{"formula": "TiAl4La4SrO15", "sg": "No. 65", "xc": "r2SCAN", "nearest neighbours (Al–O) [Å]": 1.89, "nearest neighbours (Ti–O) [Å]": 1.91, "nearest neighbours (La–O) [Å]": 2.61, "nearest neighbours (Sr–O) [Å]": 2.69}
{"formula": "HgS (mercury sulfide)", "sg": "No. 136", "xc": "r²SCAN+rVV10", "formation energy [eV per atom]": -0.2, "lab value": "HgS (cinnabar (red), P3121): formation enthalpy = -13.9 kcal/mol"}
{"formula": "Ga3PdRhSc3Ge", "sg": "No. 174", "xc": "r2SCAN", "interband ε2 (0.5 eV)": 29, "interband ε2 (0.75 eV)": 32, "interband ε2 (1 eV)": 31, "interband ε2 (1.25 eV)": 21, "interband ε2 (1.5 eV)": 29, "interband ε2 (2 eV)": 23}
{"formula": "Mn2TaZr", "sg": "No. 123", "xc": "r2SCAN", "log moment slope with log volume": 6.04, "hydrostatic bulk modulus [GPa]": 188}
{"formula": "VKS3", "sg": "No. 11", "xc": "r²SCAN+rVV10", "interband ε2 (3 eV)": 3.8, "interband ε2 (5 eV)": 4.1}
{"formula": "RaTcO3", "sg": "P63/mmc", "xc": "r2SCAN", "hole mass (in the ab plane) [m_e]": 4.8, "hole mass (along c) [m_e]": 3.5}
{"formula": "Co11Dy3B4", "sg": "No. 191", "xc": "r2SCAN", "electrons per atom (filled shells, Dy 5d)": 2.3, "band centre from the Fermi level (filled shells, Dy 5d) [eV]": -2.89, "electrons per atom (filled shells, Co 3d)": 7.8, "band centre from the Fermi level (filled shells, Co 3d) [eV]": -2.47, "electrons per atom (filled shells, B 2p)": 2.7, "band centre from the Fermi level (filled shells, B 2p) [eV]": -4.07}
{"formula": "Co2Rh3Ir4", "sg": "C2/m", "xc": "r2SCAN", "states at the Fermi level [per eV per atom]": 1.05}
{"formula": "Pt5Mg2Li", "sg": "No. 139", "xc": "r2SCAN", "states at the Fermi level per eV per atom of its element (Pt 5d)": 0.56}
{"formula": "Au6Zr2Hf", "sg": "No. 12", "xc": "r2SCAN", "electrons per atom (filled shells, Hf 5d)": 3.1, "band centre from the Fermi level (filled shells, Hf 5d) [eV]": -3.35, "electrons per atom (filled shells, Zr 4d)": 3.1, "band centre from the Fermi level (filled shells, Zr 4d) [eV]": -2.85, "electrons per atom (filled shells, Au 5d)": 9.5, "band centre from the Fermi level (filled shells, Au 5d) [eV]": -5.34}
{"formula": "Sc2Mn2Zn15", "sg": "R-3m", "xc": "r2SCAN", "volume [Å³ per atom]": 15}
{"formula": "Al2ZnPt2RhZr3", "sg": "No. 38", "xc": "r2SCAN", "plasma frequency [eV]": 3.51, "rms Fermi velocity [×10⁵ m/s]": 3.75, "resistivity times mean free path [×10⁻¹⁶ Ω m²]": 16.5, "lowest plasma frequency [eV]": 2.03, "highest plasma frequency [eV]": 5.19, "resistivity times mean free path along best axis [×10⁻¹⁶ Ω m²]": 8.34}
{"formula": "Cs2BaO4", "sg": "No. 122", "xc": "r2SCAN", "computed band gap [eV]": 3.0}
{"formula": "TiCoBi2O6", "sg": "No. 146", "xc": "r²SCAN+U", "bulk over shear modulus": 2.86, "longitudinal sound speed [km/s]": 4.32, "transverse sound speed [km/s]": 2.11, "mean sound speed [km/s]": 2.37, "Debye temperature [K]": 302, "minimum lattice thermal conductivity [W/(m K)]": 0.87}
{"formula": "Au2Zr2Mg", "sg": "No. 127", "xc": "r2SCAN", "plasma frequency [eV]": 3.31, "rms Fermi velocity [×10⁵ m/s]": 3.73, "resistivity times mean free path [×10⁻¹⁶ Ω m²]": 17.4, "lowest plasma frequency [eV]": 2.65, "highest plasma frequency [eV]": 4.34, "resistivity times mean free path along best axis [×10⁻¹⁶ Ω m²]": 10.6}
{"formula": "IrNiTe4", "sg": "No. 10", "xc": "r²SCAN+rVV10", "elastic constant (C44) [GPa]": 37.2, "elastic constant (C55) [GPa]": 23.3, "elastic constant (C66) [GPa]": 20.8, "elastic constant (C15) [GPa]": 5.2, "elastic constant (C25) [GPa]": -8.7, "elastic constant (C35) [GPa]": 15.7}